When rhombohedral nickel subsulphide ((0001)-plane biaxial strain: -3%) is calculated with DFT (PBE), the lattice constant a is 5.551 Å, the lattice constant c is 7.313 Å, the density is 6.131 g/cm³, the mean distance to the nearest neighbour is 2.196 Å, the shortest distance from Ni to its first shell of neighbours is 2.196 Å and the longest distance from Ni to its first shell of neighbours is 2.542 Å. Experimentally, unstrained Ni3S2 (heazelwoodite, rhombohedral, R32) has a = 5.746, c = 7.134 Å. Experimentally, unstrained Ni3S2 (heazlewoodite, rhombohedral, R32) has a density of 5.867 g/cm³ (298 K).
When EuOs12C6 (R-3m) is calculated with PBE+U, the lattice constant a is 10.03 Å and the lattice constant c is 8.406 Å.
When a sheet of vanadium(IV) sulfide is calculated with DFT (PBEsol), the lattice constant a is 3.126 Å, the mean distance to the nearest neighbour is 2.331 Å, the height between the outermost atoms is 2.951 Å, the shortest distance from V to its first shell of neighbours is 2.331 Å and the longest distance from V to its first shell of neighbours is 2.331 Å.
When NdFeAuSi3 (P-6m2) is calculated with DFT (PBE), the lattice constant a is 5.363 Å, the lattice constant c is 3.976 Å, the density is 8.071 g/cm³ and the mean distance to the nearest neighbour is 2.580 Å.
When HfZrW2Mo2 (Imm2) ((001)-plane biaxial strain: +0.75%) is calculated with DFT (PBEsol), the lattice constant a is 5.345 Å, the lattice constant b is 5.394 Å, the lattice constant c is 7.474 Å, the density is 12.78 g/cm³, the mean distance to the nearest neighbour is 2.810 Å and the shortest distance from Zr to its first shell of neighbours is 3.104 Å.
We ran DFT (PBEsol) on BST 50/50 (Cm) ((001)-plane biaxial strain: +1.5%) and found that its lattice constant a is 5.664 Å, its lattice constant b is 5.657 Å, its lattice constant c is 7.778 Å, its density is 5.552 g/cm³, its mean distance to the nearest neighbour is 2.053 Å and its shortest distance from O to its first shell of neighbours is 1.872 Å.
When WTiC (Pna21) ((001)-plane biaxial strain: +1.5%) is calculated with DFT (PBE), the lattice constant a is 5.337 Å, the lattice constant b is 6.126 Å, the lattice constant c is 4.721 Å, the density is 10.49 g/cm³, the mean distance to the nearest neighbour is 2.122 Å and the shortest distance from W to its first shell of neighbours is 2.118 Å.
We ran DFT (PBE) on Ca2Mn3Ni9As7 (P-6) and found that its lattice constant a is 9.492 Å and its lattice constant c is 3.836 Å.
When zinc telluride (P6422) is calculated with DFT (PBE), the lattice constant a is 4.346 Å, the lattice constant c is 9.767 Å, the density is 6.016 g/cm³ and the mean distance to the nearest neighbour is 2.715 Å. Measurements on ZnTe (zincblende, F-43m) find a density of 5.636 g/cm³.
When CoPtPdZn (Pmm2) (+1% biaxial strain in the (100) plane) is calculated with DFT (PBE), the lattice constant a is 2.765 Å, the lattice constant b is 3.654 Å, the lattice constant c is 5.628 Å, the density is 12.43 g/cm³, the mean distance to the nearest neighbour is 2.660 Å and the shortest distance from Pd to its first shell of neighbours is 2.685 Å.
When CoNiSi4 (R-3m) (ε_[0001] = +4.5%, uniaxial) is calculated with DFT (PBE), the lattice constant a is 3.763 Å, the lattice constant c is 19.51 Å, the density is 4.787 g/cm³, the mean distance to the nearest neighbour is 2.336 Å, the shortest distance from Ni to its first shell of neighbours is 2.352 Å and the longest distance from Ni to its first shell of neighbours is 2.434 Å.
We ran DFT (LDA) on ZrTiN2 (R-3m) ((0001)-plane biaxial strain: +2%) and found that its lattice constant a is 3.150 Å, its lattice constant c is 14.83 Å, its density is 6.534 g/cm³, its mean distance to the nearest neighbour is 2.178 Å, its shortest distance from Ti to its first shell of neighbours is 2.156 Å and its longest distance from Ti to its first shell of neighbours is 2.156 Å.